a 2-atom W cluster on bare hexagonal La2O3(0001), lowest flat-lying form / r2SCAN+rVV10 / shortest W-W bond length in the cluster 2.16 Å / shortest adsorbate–O(surface) distance 2.05 Å / net atomic charge summed over the cluster, Bader method 0.45 e / μ_spin(cluster), Hirshfeld 0.0 μ_B / energy to detach the cluster from the support with its shape held frozen (positive if bound) 3.69 eV